First-principles data

Crystal  Space group  Method  Remark  Result
PtRhY2  P4/mmm, tetragonal  DFT-r2SCAN  -  yttrium 4d density of states at the Fermi energy per eV per yttrium atom 0.43; rhodium 4d density of states at the Fermi energy per eV per rhodium atom 0.52; platinum 5d density of states at the Fermi energy per eV per platinum atom 0.21
Sc3Pd2Zn9  Immm  DFT-r2SCAN  -  imaginary dielectric function ε2 (interband only) at 0.5 eV 84; imaginary dielectric function ε2 (interband only) at 0.75 eV 58; imaginary dielectric function ε2 (interband only) at 1 eV 51; imaginary dielectric function ε2 (interband only) at 1.25 eV 36; imaginary dielectric function ε2 (interband only) at 1.5 eV 25; imaginary dielectric function ε2 (interband only) at 2 eV 16
FrCrSe2O8  R-3, rhombohedral  r²SCAN+U shifted to the HSE06 gap  -  refractive index in the long-wavelength limit 1.73; ion-clamped dielectric constant 2.99; refractive index at a wavelength of 589 nm 1.75; static electronic birefringence 0.016; Δn(589 nm) 0.018; Abbe's number 43
MnCuBi2S5  Cmc2_1, orthorhombic  DFT-r2SCAN  -  d ln μ/d ln V of the magnetic moment μ 0.08; hydrostatic bulk modulus 24.8 GPa
MnNdSi2  Cmcm, orthorhombic  DFT-r2SCAN  -  compression modulus 85 GPa
Bi2Ge2Te5  R3m  r²SCAN+rVV10  -  Te 5s orbital occupancy per atom 1.8; Te 5s-band center vs. VBM (occupied states) -11.46 eV; Te 5p orbital occupancy per atom 4.2; Te 5p-band center vs. VBM (occupied states) -3.00 eV
K4SrC3N6  Im-3m, cubic  DFT-r2SCAN  -  valence-band separation Ev1 − Ev2 0.00 eV
PuPd  Pnma  DFT-r2SCAN  -  mean Pu Bader volume 22.8 Å^3; mean Pd Bader volume 23.9 Å^3
Sn2Pd2Sr  I4/mmm, tetragonal  DFT-r2SCAN  -  Pd 4d orbital occupancy per atom 9.4; DOS-weighted average of E − EF over occupied Pd 4d states -3.17 eV; Sn 5s orbital occupancy per atom 1.5; DOS-weighted average of E − EF over occupied Sn 5s states -7.58 eV; Sn 5p orbital occupancy per atom 3.0; DOS-weighted average of E − EF over occupied Sn 5p states -2.75 eV
SrDy2CuO5  Pnma  DFT-r2SCAN  4f levels left out  ΔE_hull 29 meV/atom; crystallographic density Dx 7.77 g/cm³; total magnetization excluding 4f moments 0.00 μB per formula unit
Au7In2SnSb2  C2/m  DFT-r2SCAN  -  plasma frequency ωp 5.27 eV; RMS Fermi velocity 8.74 ×10⁵ m/s; ρ0 × λ 16.6 ×10⁻¹⁶ Ω m²; ωp,min 2.81 eV; Drude plasma energy (maximum over directions) 6.31 eV; resistivity–mean free path product along the best axis 12.2 ×10⁻¹⁶ Ω m²
Ir3Rh3Ti2  Pmmm, orthorhombic  DFT-r2SCAN  -  Ti 3d orbital occupancy per atom 2.8; DOS-weighted average of E − EF over occupied Ti 3d states -2.48 eV; Rh 4d orbital occupancy per atom 8.2; DOS-weighted average of E − EF over occupied Rh 4d states -2.92 eV; Ir 5d orbital occupancy per atom 7.9; DOS-weighted average of E − EF over occupied Ir 5d states -3.21 eV
SnAg4Sr2Sb3  P-4m2, tetragonal  r²SCAN+rVV10  -  cell volume per atom 25.5 Å³/atom
CaZn2Al2  I4/mmm  DFT-r2SCAN  -  stiffness coefficient c11 127 GPa; stiffness coefficient c12 23.7 GPa; stiffness coefficient c13 52.4 GPa; stiffness coefficient c33 110 GPa; stiffness coefficient c44 46.7 GPa; stiffness coefficient c66 45.6 GPa
KIn3Cl6  P21/c  r²SCAN+rVV10 shifted to the HSE06 gap  -  refractive index at 589 nm for light polarized at 43° to a 1.99; refractive index at 14° from [001] at a wavelength of 589 nm 2.00; refractive index nb at 589 nm 2.02
Au3LaSr  Cmcm, orthorhombic  DFT-r2SCAN  -  La 5d orbital occupancy per atom 2.2; DOS-weighted average of E − EF over occupied La 5d states -2.60 eV; La 4f orbital occupancy per atom 0.2; DOS-weighted average of E − EF over occupied La 4f states -2.62 eV; Au 5d orbital occupancy per atom 9.7; DOS-weighted average of E − EF over occupied Au 5d states -4.76 eV